HSE06 gives AlInPSb (space group Pm) a calculated smallest direct gap of 0.819 eV.